First-principles data

Compound, Space group, System, Functional, Result
Ir2O2F3, -, "(001) film, about 11 Å thick (on the ordered crystal's own axes), with Br for the outermost F", GAM, work function Φ 5.95 eV
SnSO5, C2/c, -, DFT-r2SCAN, electron effective mass 0.60 m_e